Computed values

CaMg5Sb4 (space group P-3m1), temperature: 900, bands: hse06, doping: 19 / Boltzmann transport in two models of scattering (r2SCAN's bands fitted to HSE06's, with spin-orbit coupling) / two-signed Seebeck coefficient at 900 K: 89 μV/K